{"formula": "Pt2CuAl", "sg": "P4/mmm", "xc": "r2SCAN", "V/N [A^3/atom]": 13.7}
{"formula": "tetragonal BeSnSb2", "sg": "I-42d", "case": "(116) surface plane", "xc": "r²SCAN+rVV10", "specific surface energy [J/m2]": 0.80}
{"formula": "tetragonal VPd6Al", "sg": "P4/mmm", "xc": "PBEsol", "ρ_calc [g/cm³]": 10.52, "decomposition energy (negative if stable) [meV atom⁻¹]": -3, "density of states at the Fermi energy [per eV per atom]": 0.51}
{"formula": "Mg4CdSe5", "sg": "I-4", "case": "temperature: 600, bands: hse06, carriers: electrons, doping: 19", "xc": "AMSET without the carriers' screening of phonons (r²SCAN's bands fitted to HSE06's, with spin-orbit coupling)", "AMSET-calculated electron mobility μe at 600 K [cm2/V·s]": 61, "AMSET-calculated n-type mobility at 600 K along the axis with the second-highest mobility [cm2/V·s]": 61, "fraction of electron scattering due to polar phonons in the pure crystal at 600 K [%]": 96, "intrinsic electron–polar-phonon scattering rate at 600 K [per ps]": 128.3, "AMSET-calculated mobility at 600 K for an electron concentration of 10¹⁹ cm⁻³ [cm2/V·s]": 47, "electrical conductivity σ calculated with AMSET for 10¹⁹ cm⁻³ electron doping at 600 K [S/cm]": 75}